Calculated properties

compound, space group, case, method, result
perovskite LuGaO3, Pnma, -, r²SCANh, computed band gap 5.71 eV
V3CaO8, P-1, -, r²SCAN+U, largest atomic moment 0.66 μB; magnetisation 0.00 T
Zr5Si4, P4_12_12, -, r²SCAN, shear modulus 89 GPa; Young's modulus 220 GPa
hexagonal GaYO3, P6_3cm, temperature: 300, HSE, lattice thermal conductivity in its best direction at 300 K by the Boltzmann equation in HSE06 13.48 W/(m K); mean lattice thermal conductivity with one isotope of each element at 300 K by the Boltzmann equation in HSE06 10.43 W/(m K); share of the heat-carrying phonons' scattering that is by four-phonon collisions at 300 K by the Boltzmann equation in HSE06 4.0 %; free path beyond which half of the heat is carried at 300 K by the Boltzmann equation in HSE06 89.9 nm; lattice thermal conductivity along a at 300 K by the Boltzmann equation in HSE06 8.75 W/(m K); lattice thermal conductivity along b at 300 K by the Boltzmann equation in HSE06 8.75 W/(m K)